When VCu2 (I4/mmm) is calculated with r2SCAN meta-GGA, the average QTAIM charge of V is 0.73 e and the average QTAIM charge of Cu is -0.36 e.